V_O defect in amorphous InGaZnO₄, realization no. 6 of the 168-atom cell / HISS (remark: a learned potential made the glass; not checked against measurements; the highest saddle's energy is only estimated) / macroscopic migration barrier, highest saddle on the easiest long-range path minus deepest-site energy, q = +2: 1.50 eV
H at an interstitial site in amorphous In-Ga oxide (In:Ga = 1:1 at. ratio), realization no. 8 of the 180-atom cell / DD-PBE0 (remark: a learned potential made the glass; the activation energy is too high, to judge by measurements) / macroscopic migration barrier, highest saddle on the easiest long-range path minus deepest-site energy, q = +1: 1.64 eV
an O vacancy in amorphous Ga-Zn oxide (Ga:Zn = 2:1), 168-atom sample no. 2 / HISS (remark: a learned potential made the glass; not checked against measurements) / macroscopic migration barrier, highest saddle on the easiest long-range path minus deepest-site energy, q = +2: 2.08 eV
amorphous indium gallium zinc oxide (In:Ga:Zn = 5:1:6 in atomic ratio) with interstitial hydrogen, realization no. 1 of the 162-atom cell / DD-PBE0 (remark: a learned potential made the glass; the activation energy is too high, to judge by measurements) / macroscopic migration barrier, highest saddle on the easiest long-range path minus deepest-site energy, q = +1: 1.17 eV